{"compound": "α-Sn", "space_group": "Fd-3m", "method": "PBE", "empirically estimated Vickers hardness [GPa]": 3.004, "longitudinal wave velocity of the polycrystalline aggregate [km s⁻¹]": 3.422, "transverse elastic wave velocity in the polycrystal [km s⁻¹]": 1.928, "Θ_D (elastic) [K]": 191.9, "measured": "Debye temperature 210 K (gray); Sn (I41/amd): longitudinal speed of sound 3.32 km/s (293 K, isotropic solid), transverse speed of sound 1670 m/s (298 K, rolled); Sn (body-centred tetragonal, I41/amd): Knoop hardness 7 kgf/mm²"}
{"compound": "InSb", "method": "r2SCAN", "empirically estimated Vickers hardness [GPa]": 3.357, "longitudinal wave velocity of the polycrystalline aggregate [km s⁻¹]": 3.603, "transverse elastic wave velocity in the polycrystal [km s⁻¹]": 1.996, "Θ_D (elastic) [K]": 202.0, "measured": "Knoop hardness 2.2 GPa (sphalerite, 25 g load), longitudinal speed of sound 3.4 km/s, transverse speed of sound 1.91 km/s (293 K), Debye temperature 202 K"}
{"compound": "GaSb", "method": "PBEsol", "empirically estimated Vickers hardness [GPa]": 4.624, "longitudinal wave velocity of the polycrystalline aggregate [km s⁻¹]": 4.062, "transverse elastic wave velocity in the polycrystal [km s⁻¹]": 2.344, "Θ_D (elastic) [K]": 253.6, "measured": "microindentation hardness 4.48 GPa, longitudinal speed of sound 4.26 km/s (298 K), transverse speed of sound 2.52 km/s, Debye temperature 270 K (ZnS type)"}
{"compound": "Ga4PN3", "space_group": "P-43m", "method": "PET-OMAD-S (machine-learned potential)", "empirically estimated Vickers hardness [GPa]": 11.82, "longitudinal wave velocity of the polycrystalline aggregate [km s⁻¹]": 6.698, "transverse elastic wave velocity in the polycrystal [km s⁻¹]": 3.782, "Θ_D (elastic) [K]": 528.0}